{"formula": "Cu2CdGeTe3Se", "sg": "#8", "xc": "r2SCAN+rVV10 shifted to the HSE06 gap", "computed offset of the absorption onset above the band gap [eV]": 0.13, "photon energy at which the direct absorption coefficient reaches 10 μm⁻¹ [eV]": 1.54, "direct-transition absorption coefficient α(589 nm) [per μm]": 31, "theoretical maximum power conversion efficiency of a 0.5 μm thick solar cell from direct absorption [%]": 19.5}
{"formula": "La2MgZn4In3", "sg": "#115", "xc": "r2SCAN", "volume per atom [A^3/atom]": 22.8}
{"formula": "Li4BaAs2", "sg": "#166", "xc": "r2SCAN", "conduction-band density-of-states effective mass [m0]": 1.1, "effective density of states at the conduction band edge at room temperature [cm^-3]": 3e+19, "splitting between the lowest and second-lowest conduction bands [eV]": 1.29, "effective hole mass [m0]": 0.64, "hole DOS effective mass [m0]": 1.3, "effective valence band density of states (300 K) [cm^-3]": 3.7e+19}
{"formula": "Tl2ZnGeS4", "sg": "#121", "xc": "r2SCAN + SOC", "hole-band spin splitting [meV]": 0.00, "CB spin splitting [meV]": 0.00}
{"formula": "HfMoN", "sg": "P4/nmm", "xc": "r2SCAN", "real relative permittivity (n² − k²) at 633 nm": 3.1, "imaginary relative permittivity (2nk) at 633 nm": 15}
{"formula": "GdTiGe", "sg": "#139", "xc": "r2SCAN", "plasma frequency ωp [eV]": 2.52, "Fermi-surface rms average of vF [×10⁵ m/s]": 3.99, "figure of merit ρ0λ [×10⁻¹⁶ Ω m²]": 32.9, "minimum plasma energy ħω_p [eV]": 1.71, "ωp,max [eV]": 2.84, "ρλ product along the best axis [×10⁻¹⁶ Ω m²]": 25.9}
{"formula": "BaNdZn3GaO7", "sg": "#186", "xc": "r2SCAN", "basal-plane hole effective mass [m0]": 2.1}
{"formula": "LiTlIn2I4", "sg": "#10", "xc": "r2SCAN+rVV10", "valence-band separation Ev1 − Ev2 [eV]": 1.84}
{"formula": "BaBe2N2", "sg": "#140", "xc": "r2SCAN", "conduction-band density-of-states effective mass [m0]": 0.78, "effective density of states at the conduction band edge at room temperature [cm^-3]": 1.7e+19, "splitting between the lowest and second-lowest conduction bands [eV]": 0.98, "effective hole mass [m0]": 2.2, "hole DOS effective mass [m0]": 8.4, "effective valence band density of states (300 K) [cm^-3]": 6.1e+20}
{"formula": "C4H14Cl2N2S2Te", "sg": "#2", "xc": "r2SCAN+rVV10", "average partial charge on carbon by Bader partitioning [e]": 0.10, "average partial charge on hydrogen by Bader partitioning [e]": 0.25, "average partial charge on nitrogen by Bader partitioning [e]": -1.15, "average partial charge on tellurium by Bader partitioning [e]": 0.61, "average partial charge on sulfur by Bader partitioning [e]": -0.32, "average partial charge on chlorine by Bader partitioning [e]": -0.77}
{"formula": "Ba2Au4Ga3Si", "sg": "#115", "xc": "r2SCAN", "colour parameter L*": 84, "a* value": -2, "CIELAB yellow-blue coordinate b*": 4, "CIELAB chroma": 4}
{"formula": "Zn3CoO4", "sg": "#31", "xc": "r2SCAN+U", "single-crystal elastic constant C44 [GPa]": 35.9, "single-crystal elastic constant C55 [GPa]": 36.0, "single-crystal elastic constant C66 [GPa]": 39.0}